Computed values

optB86b-vdW on r2SCAN geometries gives dissolved Be in Os in P63/mmc (remark: the same calculation in r2SCAN missed its lab check on differences between solutes) an equilibrium activation energy for diffusion by the vacancy mechanism, relative to its most stable site of 5.35 eV.
PBEsol on r2SCAN geometries gives Bi dissolved in cubic tungsten in Pm-3n (remark: the same calculation in r2SCAN missed its lab check on differences between solutes) an equilibrium activation energy for diffusion by the vacancy mechanism, relative to its most stable site of 5.82 eV.